{"formula": "non-crystalline In-Ga oxide of metal composition In:Ga = 1:2", "case": "O atom (bonded to 2 In and 2 Ga; 2.22 Å from the defect) at an O vacancy (charge +2; the missing O was bonded to 2 In and 1 Ga; nearest metals Ga at 2.1 Å, In at 2.4 Å, In at 2.7 Å, Ga at 3.0 Å and Ga at 3.4 Å)", "xc": "LAK on r2SCAN geometries", "remark": "such values missed their lab check; a learned potential made the glass", "C_Q(¹⁷O) [MHz]": 2.00}
{"formula": "amorphous Al2O3 surface bearing 7.2 OH groups per nm²", "case": "reaction [C4H4N]* + MoCl5 → Cl* + [C4H4N]MoCl4 at a full inhibitor layer of pyrrole (bound by pyrrole + OH* → C4H4N* + H2O; 2.7 per nm²), 1.11 nm² cell, gas at 10 Pa", "xc": "transition-state theory on rev-vdW-DF2//r2SCAN+rVV10", "remark": "not checked against measurements; from a constrained structure, not a true saddle; one patch of a glass that a learned potential made; the slab has a lower form; with estimated vibrations", "log10 of the forward rate constant from the adsorbed state (s⁻¹) at 400 °C": 0.4}
{"formula": "amorphous TiO2 surface bearing 4.1 OH groups per nm²", "case": "H2 adsorbed on a full inhibitor layer of aniline (bound by aniline + OH* → C6H6N* + H2O; 2.7 per nm²), 1.46 nm² cell, gas at 10 Pa", "xc": "transition-state theory on HSE06-D3(BJ)//r2SCAN+rVV10", "remark": "r2SCAN+rVV10 missed its lab check on layers' densities and losses; one patch of a glass that a learned potential made", "log10 of the equilibrium fractional coverage by the intact molecule at 250 °C, ignoring reactions": -7.3}
{"formula": "TiN (100), bare", "case": "reaction MoCp2H2 → C10H11Mo* + H* (by C-H scission, with the H going to the surface's N; MoCp2H2 = bis(cyclopentadienyl)dihydridomolybdenum), 1.16 nm² cell", "xc": "r2SCAN+rVV10", "final-state (FS) bond length of the new H–N bond [Å]": 1.04}
{"formula": "fifth transition state in the aqueous cleavage of the Si-N bond of Si(OSiH3)(NH2)2-NHSiH3 (a cluster model of silicon oxynitride) by water (helped by H3PO4)", "case": "3 further explicit waters, etchant at 1 mol/L, associative path; at this point: Si-O breaks", "xc": "B3LYP-D4/C-PCM", "Si–N distance to the leaving group [Å]": 1.726, "magnitude of the imaginary frequency ν‡ [cm^-1]": 33}
{"formula": "gaseous HfH3", "case": "name: hafnium trihydride", "xc": "binary-encounter-Bethe (BEB) theory on Hartree-Fock orbitals with an ωB97M-V threshold", "remark": "not checked against measurements; Hartree-Fock's electronic state may differ from DFT's", "total electron-impact ionization cross section at 50 eV [Å²]": 6.66, "total electron-impact ionization cross section at 70 eV [Å²]": 6.59, "total electron-impact ionization cross section at 100 eV [Å²]": 6.09, "total electron-impact ionization cross section at 200 eV [Å²]": 4.54, "total electron-impact ionization cross section at 500 eV [Å²]": 2.56, "total electron-impact ionization cross section at 1000 eV [Å²]": 1.53}
{"formula": "gaseous AuF", "case": "name: gold monofluoride", "xc": "ωB97M-V//ωB97X-D3(BJ)", "Au 6s character of the excess-electron orbital in the relaxed anion [%]": 71, "F 2p character of the excess-electron orbital in the relaxed anion [%]": 11, "Au 5d character of the excess-electron orbital in the relaxed anion [%]": 5, "fraction of the relaxed anion's excess-electron orbital outside the occupied free-atom shells [%]": 11, "excess-electron orbital RMS radius (optimised anion) [Å]": 1.9}
{"formula": "amorphous SiO2 with 4.1 OH per nm²", "case": "reaction [C4H7O2]* + MoO2Cl2 → Cl* + [C4H7O2]MoO2Cl at a full inhibitor layer of butanoic acid (bound by nPrCOOH + OH* → C4H7O2* + H2O; 3.4 per nm²), less one molecule per cell,, 1.45 nm² cell, gas at 10 Pa", "xc": "transition-state theory on r2SCAN+rVV10", "remark": "not checked against measurements; from a constrained structure, not a true saddle; one patch of a glass that a learned potential made; the separated products may be too high; the slab has a lower form; with estimated vibrations", "log10(net TOF / s⁻¹) at 250 °C, without competing reactions": -8.5, "log10(net TOF / s⁻¹) at 400 °C, without competing reactions": -6.8, "log10(net TOF / s⁻¹) at 550 °C, without competing reactions": -5.7}
{"formula": "O(2×1)/Mo(110) with threefold-hollow adsorption at θ_O = 0.5", "case": "Ti atom (in C6H18N3Ti; bonded to 3 N, and to 2 O of the surface) of the adsorbed product of the step Ti(NMe2)4 → Ti(NMe2)3* + NMe2*, coverage 0.89 per nm²", "xc": "r2SCAN ΔSCF on r2SCAN+rVV10 geometries", "remark": "its lab check passed, but had no case like this; its calibration, in a metal, may not carry over; the product may have lower forms; less sure for a transition metal in a compound", "E_B(Ti 2p3/2) (E_F = 0, calibrated to one experimental line) [eV]": 455.38}
{"formula": "one F atom replacing one O atom in amorphous In-Ga oxide (In:Ga atomic ratio 1:1)", "case": "at an O site originally bonded to Ga at 1.84 Å, Ga at 1.85 Å, In at 2.18 Å", "xc": "r2SCAN meta-GGA", "remark": "a learned potential made the glass; not checked against measurements; one site in one model", "reaction energy ΔE for V_O (charge 0) + ½F2 → filled site (charge +1) with E_F at the conduction band minimum (negative if favourable) [eV]": -4.27, "reaction energy ΔE for V_O (charge +2) + ½F2 → filled site (charge +1) with E_F at the conduction band minimum (negative if favourable) [eV]": -4.58}
{"formula": "clean Ge-terminated Si(001)-(2×1)", "case": "reaction Sb (adatom) + Ge (top layer) → Sb (top layer) + Ge (adatom) (an adatom's exchange into the top layer), 2.36 nm² cell", "xc": "RPBE//r2SCAN+rVV10", "remark": "not checked against measurements", "activation energy [eV]": 0.75, "reverse barrier [eV]": 0.86}
{"formula": "InGaZnO4 in the amorphous phase", "case": "In atom (bonded to 6 O; 2.60 Å from the defect) at interstitial H (charge +1; as a hydroxyl; nearest metals In at 2.6 Å, In at 2.7 Å, Ga at 3.0 Å, Ga at 3.0 Å and Zn at 3.4 Å)", "xc": "HSE06 on r2SCAN geometries", "remark": "such values missed their lab check, which had only other elements; a learned potential made the glass", "¹¹⁵In NQCC (C_Q) [MHz]": -242}